Computed values

When the Lomer edge dislocation in BN (boron nitride) (F-43m) (Burgers vector 1/2⟨110⟩, line along ⟨110⟩, glide plane (001), lowest core structure found, dipole array with cores 11 Å apart) is calculated with r2SCAN (remark: not checked against measurements; the crystal between the cell's cores is strongly sheared), the shortest B-N bond length at the N core is 1.45 Å, the d_max(B–N) at the N core is 1.79 Å and the d(N-N) at the N core is 1.56 Å.